formula & symmetry & system & method & remark & result \\
\hline
Mo(110) (clean surface) & - & S atom (in CH3S; bonded to C, and to 3 Mo of the surface) of reacted MeSH (split into CH3S (on Mo) and H (on Mo)), at a coverage of 0.89/nm² & r²SCAN on r²SCAN+rVV10 geometries & other products may be lower & initial-state Bader charge of S (no core hole) -0.66 e; net Bader charge of the core-ionized sulfur atom, core-hole charge included -0.55 e; Bader electron gain ΔN of the adsorbate in response to core ionization (overestimates the transferred charge) 0.77 \\
substitutional As at the Ta site 0.8 Å below the Si-terminated TaSi$_{2}$(10$\bar{1}$2) surface & - & structural relaxation displaces arsenic from the site & RPBE on rescaled rev-vdW-DF2 geometries & the same calculation in rev-vdW-DF2 missed its lab check on pure metals; reference state: metastable, as a structure with a displaced host atom lies lower & segregation energy E$_{seg}$ with respect to the same type of site at a depth of 4.2 Å (negative if this site is favoured) -2.75 eV \\
H-Si(111) surface with each top Si atom singly terminated & - & etch step (*Si)SiF3 + HF(g) + H2O(g) → *SiH + H2O(g) + SiF4(g) (HF breaking the last Si-Si back bond, with H2O as the proton's relay), 1.15 nm² surface cell & rev-vdW-DF2//r²SCAN+rVV10 & not checked against measurements & total adsorption energy of the two co-adsorbed reactants (negative for exothermic adsorption) -0.76 eV; energy of the separated products relative to the separated reactants -1.03 eV; reaction energy from separated reactants to adsorbed products -1.32 eV; energy required to desorb both gaseous products 0.29 eV \\
zinc-blende aluminum phosphide & F$\bar{4}$3m & tin atom occupying a phosphorus lattice site, net charge -1 e & HSE06 (partly with r²SCAN force constants) + T-matrix & not checked against measurements; the defect's scattering is probably a little low; a weak resonance can come from the cell's size & resonance frequency for phonon scattering 2.4 THz \\